Cd5 Mg1 S9 Se3 Zn6 in Cm, near pair by DFT-PBEsol -> defect–defect interaction energy (negative if attractive) 0.016 eV
Zr2Rh25 in I4/mmm, middle pair by GFN1-xTB (tight binding) -> defect–defect interaction energy (negative if attractive) -0.006 eV
Fe11 Ru1 Si2 in Cm, near pair by SevenNet-l3i5 (machine-learned potential) -> defect–defect interaction energy (negative if attractive) -0.915 eV
Fe2 S6 Se9 Zn13 in P1, two solute atoms far from each other by MACE-MPA-0+D3(BJ) (machine-learned potential) -> defect–defect interaction energy (negative if attractive) -0.046 eV
Sc2Cu2Hf2AsS7 in Pmc21, far pair by r²SCAN+SOC (remark: doubtful: the cell, or its vacuum, may be too small for this result) -> defect–defect interaction energy (negative if attractive) -0.026 eV
As6 P9 S3 Sc16 Zr2 in P1, two solute atoms far from each other by DFT-r2SCAN (remark: doubtful: the reference from which the result counts may be unsound) -> defect–defect interaction energy (negative if attractive) -0.104 eV
Ag25 Ge2 in I4/mmm, pair in the middle configuration by DFT (LDA) (remark: doubtful: it includes the strain energy of another functional's geometry) -> defect–defect interaction energy (negative if attractive) 0.025 eV
Al4 Ga2 P5 Se1 in Cm, two solute atoms far from each other by WC (remark: doubtful: it includes the strain energy of another functional's geometry) -> defect–defect interaction energy (negative if attractive) 0.138 eV
Pb5 S4 Se4 Sn2 Tl1 in P1, pair in the middle configuration by DFT-r2SCAN -> defect–defect interaction energy (negative if attractive) -0.167 eV
Ga8BiSe7 in C2/m, close pair by r²SCAN+D3(BJ)-ATM (remark: doubtful) -> defect–defect interaction energy (negative if attractive) -0.533 eV
As7 Cu6 Pb1 Pt2 Sr4 in C2, near pair by HSE12s (remark: doubtful: it includes the strain energy of another functional's geometry) -> defect–defect interaction energy (negative if attractive) 0.024 eV
Al2 In5 Sb6 Si1 in P1, near pair by DFT-HSE06 (remark: doubtful: it includes the strain energy of another functional's geometry) -> defect–defect interaction energy (negative if attractive) 0.147 eV
Al1 Mn1 P1 S6 Y3 in P1, two solute atoms far from each other by HSE12 (remark: not the ground state; doubtful: it includes the strain energy of another functional's geometry) -> defect–defect interaction energy (negative if attractive) -0.122 eV
HfZr9Ga6O2 in C2/m, middle pair by optPBE-vdW (remark: doubtful: it includes the strain energy of another functional's geometry) -> defect–defect interaction energy (negative if attractive) 0.012 eV
Br1 Nb24 Te7 in R3, near pair by r²SCAN+SOC (remark: doubtful: it includes the strain energy of another functional's geometry) -> defect–defect interaction energy (negative if attractive) -0.028 eV
Al3 N5 Sc3 Si1 in Cm, near pair by optB88-vdW (remark: doubtful: it includes the strain energy of another functional's geometry) -> defect–defect interaction energy (negative if attractive) -4.716 eV
Pb4 Sb1 Se2 Sn4 Te5 in Cm, two solute atoms far from each other by r²SCAN+rVV10 -> defect–defect interaction energy (negative if attractive) 0.273 eV
HfIn7Bi8 in C2, far pair by DFT-r2SCAN (remark: doubtful: it includes the strain energy of another functional's geometry) -> defect–defect interaction energy (negative if attractive) 0.606 eV
Cl7 K4 Rb2 Se1 Tl2 in P1, two solute atoms far from each other by DFT-PBEsol -> defect–defect interaction energy (negative if attractive) -1.681 eV
Al2 Fe25 in I4/mmm, pair in the middle configuration by CHGNet 0.3.0 (machine-learned potential) (remark: doubtful: the cells may differ in a second way, such as a distortion that only some of them made, so their differences needn't come from the stated change) -> defect–defect interaction energy (negative if attractive) -0.073 eV
As2 B5 Cu10 In5 S18 in P1, near pair by DFT-r2SCAN -> defect–defect interaction energy (negative if attractive) -0.069 eV
Ca2 Mg25 Ru9 Sc18 in Cmmm, pair in the middle configuration by PET-OMAD-S (machine-learned potential) -> defect–defect interaction energy (negative if attractive) -0.137 eV
Au4 Pb1 Ti11 in Immm, near pair by DFT-r2SCAN (remark: doubtful) -> defect–defect interaction energy (negative if attractive) 0.234 eV
Ga7 N8 Se1 in Cm, near pair by DFT-r2SCAN -> defect–defect interaction energy (negative if attractive) -1.126 eV
Na2 Pb25 Se27 in R3m, two solute atoms far from each other by CHGNet 0.3.0 (machine-learned potential) -> defect–defect interaction energy (negative if attractive) 0.051 eV
Ag4 Cl1 Hg2 S5 Se2 Sn2 in P1, pair in the middle configuration by DFT-HSE06 (remark: doubtful: it includes the strain energy of another functional's geometry) -> defect–defect interaction energy (negative if attractive) -1.115 eV
Ni17 Si1 in P-6m2, two solute atoms far from each other by DFT-r2SCAN (remark: doubtful: it includes the strain energy of another functional's geometry) -> defect–defect interaction energy (negative if attractive) -0.077 eV
Al11 As4 Mg1 N8 in Cm, near pair by PET-OMat-S (machine-learned potential) -> defect–defect interaction energy (negative if attractive) 0.583 eV
Pd11SiIn4 in Immm, middle pair by DFT-HSE06 (remark: doubtful: it includes the strain energy of another functional's geometry) -> defect–defect interaction energy (negative if attractive) -0.607 eV
Al3 As5 Ga6 Sb3 Te1 in P31m, pair in the middle configuration by PET-OMAD-S (machine-learned potential) -> defect–defect interaction energy (negative if attractive) 0.122 eV
Ag4 Bi2 Sb2 Se7 Te1 in P1, near pair by TPSSh (remark: doubtful: it includes the strain energy of another functional's geometry) -> defect–defect interaction energy (negative if attractive) 0.067 eV
As1 N5 Ta1 Zr5 in P1, pair in the middle configuration by DFT-PBEsol (remark: doubtful: the reference from which the result counts may be unsound) -> defect–defect interaction energy (negative if attractive) -1.117 eV